r2SCAN+rVV10 gives InFeI₃ (space group C2/m, #12) an atomic volume of 38.5 Å³/atom.
r²SCAN predicts that TiIn7 (space group Fm-3m) has a N(E) within ~0.2 eV of EF of 0.666 states/eV per atom.
r²SCAN predicts that Ru₂PtPdNi₄ (space group Pmm2, #25) (under biaxial strain of -1% in the (010) plane) has a lattice parameter a of 3.645 angstrom, a cell length b of 3.790 angstrom, a lattice parameter c of 7.183 angstrom, a mass density of 12.36 g cm⁻³, an average distance from each atom to its closest neighbor of 2.511 angstrom and a smallest first-neighbour distance of nickel of 2.456 angstrom.
WC predicts that ordered SrHf₀.₅Ti₀.₅O₃ (space group P4/mmm, #123) (under 7.5 GPa) has an atomic volume of 12.4 Å³/atom.
r2SCAN+SOC gives hexagonal WC (under biaxial strain of -1.5% in the (112̄0) plane) a N(E) within ~0.2 eV of EF of 0.137 states/eV per atom, a ΔE vs. the undeformed cell of 13.81 meV per atom and an average of the two in-plane principal stresses (tension taken as positive) of -14.23 GPa.
PBEsol predicts that BaLa₄Y₄ (space group I4/mmm, #139) (at the lattice parameters of BaSr₄Y₄) has a N(E) within ~0.2 eV of EF of 1.819 states/eV per atom.
MS-PBEl gives ordered Rb₀.₅K₀.₅ClF₆ (space group R3̄, #148) a calculated band-gap energy of 3.60 eV.
r²SCAN predicts that ZnGa₃ (space group P4/mmm, #123) (+1.5% axial strain along [110] at fixed cross-section) has a N(E) within ~0.2 eV of EF of 0.375 states/eV per atom, an average Fermi velocity of 12.50 10⁵ m/s and a uniaxial stress (+ tensile, − compressive) of 1.540 GPa.
LAK gives TiMnAu6 (space group P4/mmm) a net magnetization of 0.79 μB per atom.
SG4 predicts that Pt₄Ag₃Sn (space group I4/mmm, #139) (under biaxial strain of -2.4% in the (110) plane) has a ΔE vs. the undeformed cell of 15.47 meV per atom and an average of the two in-plane principal stresses (tension taken as positive) of -6.327 GPa.
PBEsol gives Sn3Ti3C4Ge2 (space group P3m1) (at 1 GPa) a N(E) within ~0.4 eV of EF of 0.499 states/eV per atom.
PET-OMat-S (machine-learned potential) gives Zr₆FeCu₅ (space group Immm, #71) (remark: without LO-TO splitting) a highest-frequency Γ mode without LO–TO splitting of 203 1/cm.